Calculated properties

| formula | symmetry | theory | net magnetic moment [μB per atom] |
|---|---|---|---|
| Cu2PbS2 | No. 164 | r2SCAN+rVV10 | 0.00 |
| CdZn3Te4 | I-42m | HSEsol | 0.00 |
| As4Li2Mn5 | No. 121 | r2SCAN+rVV10 | 0.45 |
| Gd2NaS5Sc | No. 63 | PBE | 0.00 |
| BaNb2P2 | I4/mmm | r2SCAN | 0.00 |
| chalcopyrite MgN2Si | - | PBE | 0.00 |
| AsBaPbPd2 | No. 139 | r2SCAN | 0.00 |
| S5ScTi4 | No. 5 | r2SCAN | 0.00 |
| AcEuO3 | No. 62 | r2SCAN | 1.20 |
| BaB6 | Pm-3m | r2SCAN | 0.00 |
| Li2FeSbO6 | R3 | PBE | 0.00 |
| GdIr4Si | No. 65 | r2SCAN | 1.17 |